1. a C dangling bond (backed by three Si) near the interface of SiO2 on the polar faces of 4H-SiC, 0.8 Å into the 4H-SiC from interface 2, the C face, (000-1), of 4H-SiC against SiO2, total charge 0, reaction: C• + HF → C-F + H: DFT-HSE06 (remark: one path at one site in one model; not checked against measurements) forward barrier 2.86 eV, reverse barrier 0.92 eV, reaction energy (final less initial state) 1.94 eV
2. H-covered Si(001)-2×1, with its top layer of Ge, reaction H* + H* → H2(g) (recombinative desorption) at neighbouring atoms of two dimers in one row (Ge-H and Ge-H), cell cross-section 2.36 nm² parallel to the surface: HSE06-D3(BJ)//r2SCAN+rVV10 (remark: r2SCAN+rVV10 missed its lab check on barriers) activation barrier 1.73 eV, reverse barrier (from the adsorbed products) 0.03 eV, overall barrier (largest rise from any state to a later one, desorption included) 1.78 eV
3. amorphous InGaZnO4 of low density (4.75 g/cm³), O atom (bonded to 2 In, 1 Ga and 1 Zn at 1.90 to 2.32 Å), defect-free, quenched sample 7: LAK on r2SCAN geometries (remark: such values missed their lab check; a learned potential made the glass) quadrupole coupling C_Q of ¹⁷O -2.25 MHz
4. Nb in place of Hf at the 180° domain wall on (010) in polar orthorhombic (Pca21) HfO2, with the tetragonal pattern kept and the polar layers in register, charge +1, defect at (0, 0, 0) of the non-polar parent's cell, one defect per 53 Å² of wall, wall moving with oxygen staying in its cation tetrahedron: r2SCAN+rVV10 (remark: not checked against measurements; uncorrected for its images' field, which can attract the wall) barrier for the wall to step through the defect (easier direction) 0.341 eV, barrier for the wall to step through the defect (harder direction) 0.384 eV, highest overall climb for the wall to pass the defect (easier direction) 0.499 eV, highest overall climb for the wall to pass the defect (harder direction) 0.500 eV
5. dissociation of adsorbed CH3C(CH)OH into adsorbed CH2C(CH)OH and H on Ru(10-15): r2SCAN+rVV10//rev-vdW-DF2 (remark: the same calculation in rev-vdW-DF2 missed its lab check) activation barrier from the adsorbed reactant 0.47 eV
6. 4H-SiC in P63mc, B on C's site, on the quasi-cubic site of C, net spin 1 μB at charge 0 and 0 μB at charge -1: HISS (remark: such values missed their lab check) relaxation energy (charge 0, from the geometry of charge -1) 0.45 eV, Huang Rhys factor (charge 0, from the geometry of charge -1) 6.2, effective phonon energy (charge 0, along the 0/-1 configuration coordinate) 66 meV, relaxation energy (charge -1, from the geometry of charge 0) 0.53 eV, Huang Rhys factor (charge -1, from the geometry of charge 0) 6.5, effective phonon energy (charge -1, along the 0/-1 configuration coordinate) 76 meV
7. Al3Ti in I4/mmm, no. 139, cobalt-for-aluminum substitution, 2b sublattice of Al, Strukturbericht D0_22: RPBE + defect scattering theory (remark: not checked against measurements; the functionals differ widely) residual resistivity in the dilute limit (averaged over directions) 16.8 μΩ cm per at.%
8. CHCHCCCHC* → CHCHC* + CCHC* on Ir(211): rev-vdW-DF2 (remark: not checked against measurements) reaction energy (each species adsorbed separately) -0.46 eV
9. dried amorphous SiO2, with strained, exposed Si and 1.4 free OH per nm², N atom (bonded to 2 C, and to Si of the surface) of intact adsorbed imidazole, coverage 0.69 per nm²: PBEsol ΔSCF on r2SCAN+rVV10 geometries (remark: its lab check passed, but had no case like this; one small patch, and a learned potential made the glass; the surface is metastable, as it has a lower form) core-level N 1s binding energy (from the vacuum level of the adsorbate-free surface, calibrated to one measured line) 407.07 eV
10. wurtzite GaN, gallium on the nitrogen site, charge -2, atom: N with 4 Ga at 1.90 to 1.99 Å, 3.3 Å from the defect: PBEsol ΔSCF on r2SCAN geometries (remark: such values missed their lab check) core-level N 1s binding-energy shift (relative to the perfect crystal) -1.03 eV
11. Ge–H bond-breaking reaction of Ge(SiH3)F2–H, a cluster model for SiGe, with OH⁻(aq), explicit solvation by 3 further H2O, 1 mol dm⁻³ etchant, by an associative mechanism: ωB97M-V/SMD//B3LYP-D4 (remark: this method missed its lab check) Gibbs energy of the first intermediate relative to the separated reactants (adduct, 25 °C) -51.4 kJ/mol, Gibbs energy of the second intermediate relative to the separated reactants (with the bond broken and a new group on the center, 25 °C) 74.7 kJ/mol, Gibbs energy of the third transition state relative to the separated reactants (H transfer, 25 °C) 76.8 kJ/mol, Gibbs energy of the product complex relative to the separated reactants (25 °C) -75.8 kJ/mol
12. gaseous SbHBr2, name: dibromohydridoantimony: ωB97M-V//ωB97X-D3(BJ) Br 4p share of the orbital emptied by vertical ionization 50 %, Sb 5p share of the orbital emptied by vertical ionization 27 %, Sb 5s share of the orbital emptied by vertical ionization 12 %, H 1s share of the orbital emptied by vertical ionization 9 %, root-mean-square radius of the orbital emptied by vertical ionization 2.2 Å
13. argutite (GeO2), complex of an arsenic-for-germanium substitution and a vacant oxygen site, minimum-energy configuration at every charge state: DD-r2SCAN (remark: not checked against measurements) lowest principal value of the elastic dipole (positive if it expands the crystal) (charge -1, Fermi level at the valence band top) 9.3 eV, middle principal value of the elastic dipole (positive if it expands the crystal) (charge -1, Fermi level at the valence band top) 9.7 eV, highest principal value of the elastic dipole (positive if it expands the crystal) (charge -1, Fermi level at the valence band top) 12.5 eV
14. amorphous In-Zn-O with In:Zn = 1:3, O atom (neighbours Zn at 2.08 Å (which has 5 O), Zn at 2.09 Å (5 O), In at 2.10 Å (5 O), In at 2.12 Å (5 O)), sample 2, generated by quenching, no defect introduced, smeared by 1 eV, energy axis anchored to the peak position measured for ZnO: LAK with a full core hole on r2SCAN geometries (remark: such values missed their lab check; a learned potential made the glass) onset of the O K-edge absorption (where the cross-section reaches 0.25 Mb) 531.10 eV, centroid of the O K-edge absorption (over 528 to 548 eV) 538.58 eV, peak energy of the O K-edge absorption (1st of 3 peaks) 532.4 eV, peak energy of the O K-edge absorption (2nd of 3 peaks) 533.7 eV, peak energy of the O K-edge absorption (3rd of 3 peaks) 539.2 eV
15. gas-phase reaction Ge(vinyl)4 → Ge(vinyl)3 + vinyl: CCSD(T)//PBE0-D3(BJ) (remark: not checked against measurements) bond dissociation enthalpy at 298 K 360.3 kJ/mol
16. stack of α-In2Se3-type In2S3 (fourfold side up), α-In2Se3-type In2S3 (fourfold side down) and α-In2Se3-type In2S3 (fourfold side down) (bottom to top) in AcBbA BaAcB AbBcA stacking, site order: bottom to top, uppercase = anion: r2SCAN+rVV10 (remark: not checked against measurements; rough, as the gap is nearly or fully closed) interlayer binding energy (per interface) 15.81 meV/Å², electrostatic potential step (vacuum above minus below) -1338.2 mV, out-of-plane 2D polarization (positive upward) -11.849 pC/m
17. anatase TiO2 supercell of 12 formula units with 2 Ti replaced by Sc and 1 O vacancy, energetically preferred among sampled configurations, mechanically free, P1 structure, axes a ≤ b of the anatase parent cell: DFT-PBEsol (remark: not checked against measurements; the cell is polar, so this may be a frozen ferroelectric's response; includes local shifts around the defects) ionic polarization from formal charges 4.3 μC/cm²
18. clean InP(110), reaction H2S(g) → SH* + H* (dissociative adsorption; SH goes to the In atom and H to the P atom) at two top atoms that surface each other across a trough (bare In and bare P), 1.47 nm² cell: transition-state theory on rev-vdW-DF2//r2SCAN+rVV10 (remark: r2SCAN+rVV10 missed its lab check on barriers) log10 of the rate constant of crossing the barrier in s⁻¹ (from the adsorbed state, 400 °C) 11.8, log10 of the rate constant of crossing the barrier in s⁻¹ (from the adsorbed state, 550 °C) 12.0, log10 of the rate constant of crossing the barrier in s⁻¹ (from the adsorbed state, 700 °C) 12.1
19. a free-standing (100) film of 8 cation layers cut from tetragonal (P42/nmc) ZrO2, indexed on a 3.6 × 3.6 × 5.2 Å cell, with 1 × (O replaced by 2 Cl) on each face per 37 Å² cell: r2SCAN+rVV10 (remark: not checked against measurements) surface stress along the cell's 5.20 Å edge (positive if tensile) -0.59 N/m, surface stress perpendicular to the cell's 5.20 Å edge (positive if tensile) 1.72 N/m, magnitude of the shear surface stress along the cell's 5.20 Å edge 0.07 N/m
20. monoclinic HfO2 in P21/c, C on O's site next to interstitial H, charge 0, spin 1/2, on the O site with 3 Hf at a mean 2.08 Å, about C1 symmetry, nucleus: O with 4 Hf at 2.12 to 2.25 Å, 2.62 Å from the atom with the most spin: PBEsol on HSE06 geometries (remark: this charge is never the stable one) isotropic ¹⁷O hyperfine coupling a -6.02 MHz, axial ¹⁷O hyperfine coupling b (A∥ = a + 2b) -4.23 MHz, quadrupole coupling eQVzz/h of ¹⁷O -0.67 MHz, net spin on the atom (in its Voronoi cell) 0.026 electrons
21. amorphous Ga2O3, O atom (neighbours Ga at 1.94 Å (which has 5 O), Ga at 2.01 Å (5 O), Ga at 2.04 Å (6 O), Ga at 2.04 Å (5 O)), defect-free, quenched sample 4, 1 eV broadening, energy scale calibrated to ZnO's measured peak: r2SCAN with a full core hole (remark: not checked against measurements; a learned potential made the glass) peak cross-section of the O K-edge absorption (1st of 2 peaks) 1.24 Mb, peak cross-section of the O K-edge absorption (2nd of 2 peaks) 1.27 Mb
22. sapphire (Al2O3), complex of a fluorine-for-oxygen substitution and a fluorine-for-oxygen substitution, minimum-energy configuration at every charge state: DFT-HSE06 (remark: not checked against measurements) lowest principal value of the elastic dipole (positive if it expands the crystal) (charge 0) 9.5 eV, middle principal value of the elastic dipole (positive if it expands the crystal) (charge 0) 17.4 eV, highest principal value of the elastic dipole (positive if it expands the crystal) (charge 0) 25.0 eV
23. gaseous Al(acac)2, name: bis(acetylacetonato)aluminium: ωB97M-V//ωB97X-D3(BJ) (remark: not checked against measurements) vertical ionization energy 4.82 eV, adiabatic ionization energy 4.47 eV, vertical electron affinity 0.66 eV
24. Ge-I, substitutional oxygen impurity: r2SCAN with HSE06 band edges (remark: an unsure finite-size correction; spin-orbit coupling matters here, and is left out; a less sure level; this method missed its lab check) transition level above valence band (0/-1) 0.26 eV, transition level below conduction band (0/-1) 0.50 eV [measured: Ge (Fd-3m): defect level above the valence band 0.3 eV (for O, acceptor (0/-), substitutional)]